DFT results

Task: estimate the RPBE on rescaled rev-vdW-DF2 geometries result for W-substituted hexagonal MoSi2(10-11) (one Mo site, 2.4 Å below the Si-terminated surface) (remark: the same calculation in rev-vdW-DF2 missed its lab check on pure metals).
Answer: W_Mo defect formation energy with chemical potentials from solid W and solid Mo 0.53 eV and segregation energy ΔE_seg referenced to a like site 4.6 Å beneath the surface (negative values favour this site) 0.03 eV